Calculated properties

Y2Zn7Ga (P-4m2) | r²SCAN | interband contribution to ε_2 at 3 eV: 13 | interband contribution to ε_2 at 5 eV: 7.7
Pt2IrSe6 (C2/m) | r2SCAN+rVV10 | interband contribution to ε_2 at 3 eV: 13 | interband contribution to ε_2 at 5 eV: 5.1
Mg8Pd2Si (C2/m) | r²SCAN | interband contribution to ε_2 at 0.5 eV: 68 | interband contribution to ε_2 at 0.75 eV: 49 | interband contribution to ε_2 at 1 eV: 42 | interband contribution to ε_2 at 1.25 eV: 34 | interband contribution to ε_2 at 1.5 eV: 27 | interband contribution to ε_2 at 2 eV: 23
La2Pd4SnSb3 (P-4m2) | r²SCAN | interband contribution to ε_2 at 0.5 eV: 51 | interband contribution to ε_2 at 0.75 eV: 35 | interband contribution to ε_2 at 1 eV: 20 | interband contribution to ε_2 at 1.25 eV: 15 | interband contribution to ε_2 at 1.5 eV: 16 | interband contribution to ε_2 at 2 eV: 15